Calculations on a C atom (in a molecule with no bond to the surface; bonded to H and 2 N; C-N 1.32 to 1.35 Å) of intact adsorbed 1,2,4-triazole on α-cristobalite SiO2(101) with 2.4 OSiMe3 and 2.4 OH per nm² (coverage 0.61 per nm²) with PBEsol ΔSCF on r2SCAN+rVV10 geometries (remark: not checked against measurements; one of several forms of this termination) yield a core-level C 1s binding-energy shift (relative to C bonded to H and 2 N in gaseous triazole, 1.32 and 1.36 Å from its heavy neighbours) of -0.95 eV.